{"compound": "CaPtCu", "space_group": "Imma, no. 74", "method": "r²SCAN+rVV10", "formation energy [eV per atom]": -0.68}
{"compound": "PdPt2Sb2", "space_group": "R-3m, no. 166", "method": "r²SCAN+rVV10", "bulk modulus [GPa]": 144}
{"compound": "CNSOF5", "space_group": "Pnma", "system": "(110) surface", "method": "r²SCAN+rVV10", "surface energy [J/m²]": 0.12}
{"compound": "MgTi16Fe15", "space_group": "Fm-3m", "method": "DFT (r2SCAN)", "bulk modulus [GPa]": 194}